Computed values

formula, symmetry, functional, remark, result
MgCO3(10−14)/Bi(0001) interface, -, r²SCAN+rVV10 with HSE06 band edges, -, n-type Schottky barrier height 2.84 eV
ThN(100) [Fm-3m]/FePt(100) [P4/mmm] stack, -, r²SCAN+rVV10, -, work of separation per unit area 3.85 J m-2; minimum atom–atom distance between film and substrate 2.22 Å; contact potential difference Φ(ThN) − Φ(FePt) -2.24 eV
Zn2SrO3, Immm, r2SCAN, -, minimal coincident interface area (MCIA) with GaN(0001) at 2% tolerance 70 Å²; misfit strain for the best simple lattice match to GaN(0001) 4.2 %
Zr2InN(0001) [P63/mmc]/Al2O3(0001) [R-3c] stack, -, r²SCAN+rVV10, -, minimum atom–atom distance between film and substrate 2.54 Å; interface dipole barrier 1.39 eV
TaN(10-10) [P-6m2]/InGaZnO4(11-20) [R3m] stack, -, r²SCAN+rVV10, this method failed a lab check: work of separation, work of separation per unit area 0.858 J m-2
Cr(110) on Hf-ended SrHfO3(010) (orthorhombic perovskite structure), -, r²SCAN+rVV10 with HSE06 band edges, -, n-type Schottky barrier height 1.90 eV
InP(110)–IrGe interface, -, r²SCAN with HSE06 band edges, this method failed a lab check: a barrier's change between two contacts on one III–V crystal; this method failed a lab check: a barrier's change between two nitrides or other such compounds on Si or Ge, n-type Schottky barrier height 0.360 eV; p-type Schottky barrier height 0.976 eV
"PbS(100) [Fm-3m]/InGaAs2(100) [P-4m2] [zincblende (110)] stack, fit 4", -, r²SCAN+rVV10, -, work of separation per unit area 0.397 J m-2; minimum atom–atom distance between film and substrate 2.65 Å; interface dipole barrier -0.590 eV
CuCl(110) [F-43m] on a BP(110) [F-43m] substrate, -, r²SCAN+rVV10 with HSE06 band edges, -, ΔE_v (CuCl relative to BP) 0.149 eV; ΔE_c (CuCl relative to BP) 0.563 eV
RbGeI3(110) [Pm-3m] on a BaSnO3(110) [Pm-3m] substrate, -, r²SCAN+rVV10 with HSE06 band edges, -, ΔE_v (RbGeI3 relative to BaSnO3) 2.45 eV; ΔE_c (RbGeI3 relative to BaSnO3) 0.228 eV
MoTe2/PtTe2 van der Waals heterostructure, -, r²SCAN+rVV10 with HSE06 band edges, -, ΔE_c (MoTe2 relative to PtTe2) 0.115 eV
Cmcm TiSi2(001) on Fm-3m Na2Se(111), -, r²SCAN+rVV10, this method failed a lab check: work of separation, work of separation per unit area 0.379 J m-2
CaAl4O7(110) [C2/c] on a KPrO2(10-14) [R-3m] substrate, -, r²SCAN+rVV10 with HSE06 band edges, 4f levels left out, ΔE_v (CaAl4O7 relative to KPrO2) -0.828 eV; ΔE_c (CaAl4O7 relative to KPrO2) 0.0278 eV
"Na2O(110) [Fm-3m]/Si(110) [Fd-3m] stack, fit 4", -, r²SCAN+rVV10, -, work of separation per unit area 2.07 J m-2; minimum atom–atom distance between film and substrate 1.70 Å; interface dipole barrier -4.05 eV
RbCl(100) [Fm-3m] on a SnO2(110) [P42/mnm] substrate, -, r²SCAN+rVV10 with HSE06 band edges, -, ΔE_v (RbCl relative to SnO2) 1.24 eV; ΔE_c (RbCl relative to SnO2) 4.68 eV
Co2Si(100) [Pnma]/Gd3GaO6(110) [Cmc21], -, r²SCAN+rVV10 with HSE06 band edges, this method failed a lab check: a barrier's change between two metals on one substrate; 4f levels left out, n-type Schottky barrier height 1.65 eV; p-type Schottky barrier height 3.68 eV
BaAg2(011) [Imma]/CaTi2O4(021) [Cmcm] stack, -, r²SCAN+rVV10, -, work of separation per unit area 1.68 J m-2; minimum atom–atom distance between film and substrate 2.56 Å; contact potential difference Φ(BaAg2) − Φ(CaTi2O4) -1.61 eV
Pm-3n Nb3Au(100) on Pnma CaMnO3(010), -, r²SCAN+rVV10 with HSE06 band edges, this method failed a lab check: a barrier's change between two metals on one substrate, n-type Schottky barrier height -0.338 eV; p-type Schottky barrier height 2.25 eV
Fm-3m NdSb(100) on F-43m AlSb(110), -, r²SCAN+rVV10, -, minimum atom–atom distance between film and substrate 2.76 Å; interface dipole barrier -0.189 eV
Dy(0001) [P63/mmc]/YGa2(0001) [P6/mmm] stack, -, r²SCAN+rVV10, -, work of separation per unit area 3.04 J m-2; minimum atom–atom distance between film and substrate 2.84 Å; contact potential difference Φ(Dy) − Φ(YGa2) -1.02 eV
"In2Ge2O7(110) [C2/m] on a Se(10-10) [P3121] substrate, fit 2", -, r²SCAN+rVV10 with HSE06 band edges, -, ΔE_v (In2Ge2O7 relative to Se) -2.59 eV; ΔE_c (In2Ge2O7 relative to Se) -0.283 eV
Hf3Nb on an a-ZrO2 substrate, -, r2SCAN, a learned potential made the glass; this method failed a lab check: effective work function on HfO₂, effective work function 3.69 eV
R-3m NaN3(01-12) on P42/mnm SnO2(101), -, r²SCAN+rVV10 with HSE06 band edges, -, ΔE_v (NaN3 relative to SnO2) 0.751 eV; ΔE_c (NaN3 relative to SnO2) 3.13 eV
Pt(110) [Fm-3m]/La4O4Se3(100) [Amm2] stack, -, r²SCAN+rVV10, this method failed a lab check: work of separation, work of separation per unit area 1.39 J m-2